a solid solution of tungsten in silver at a temperature of 750 K was studied in r2SCAN, where its ΔG$_{seg}$ at grain boundaries equals -0.023 eV, its minimum segregation energy equals -0.082 eV and its volume misfit of the solute atom equals -0.340 Å^3. Within r2SCAN+rVV10 with HSE06 band edges, P63/mmc Ti3AlC2(0001) on Fm-3m Li3Sb(110), fit 2 (remark: this method failed a lab check: a barrier's change between two metals on one substrate) is found to have a Schottky barrier to the conduction band of 0.0680 eV and a Schottky barrier to the valence band of 0.960 eV. the Fm$\bar{3}$m CaO(100)/Pnma SrGd$_{2}$O$_{4}$(001) interface was studied in r2SCAN+rVV10, where its ideal work of separation equals 1.21 J/m2, its closest atomic contact across the interface equals 2.35 Å and its interface dipole Δ equals -0.890 eV. Within r2SCAN+rVV10, the Fm$\bar{3}$m CdO(100)/P4$_{1}$2$_{1}$2 TeO$_{2}$(101) interface is found to have an ideal work of separation of 0.720 J/m2, a closest atomic contact across the interface of 2.10 Å and an interface dipole Δ of -0.695 eV. A (1 2 1) slab of tetragonal zirconium phosphide (Zr$_{3}$P) (space group I$\bar{4}$, tetragonal) was studied in r2SCAN, where its surface energy σ equals 1.91 J/m2. Within r2SCAN+rVV10, the P4$_{1}$32 Nb$_{3}$Al$_{2}$C(100)/P4$_{2}$/mnm IrO$_{2}$(110) interface is found to have an ideal work of separation of 4.30 J/m2, a closest atomic contact across the interface of 1.88 Å and a work function of Nb$_{3}$Al$_{2}$C minus that of IrO$_{2}$ of -2.06 eV. Within r2SCAN+rVV10 with HSE06 band edges, Fm$\bar{3}$m RbBr(100) grown on Fm$\bar{3}$m HoN(100) (remark: 4f levels left out) is found to have a VBO (RbBr − HoN) of -3.57 eV and a CBO (RbBr − HoN) of 0.965 eV. Within r2SCAN+rVV10 with HSE06 band edges, Fm-3m LiI(100) on F-43m TiCoSb(100) is found to have a VBO (LiI − TiCoSb) of -2.58 eV and a CBO (LiI − TiCoSb) of 0.984 eV.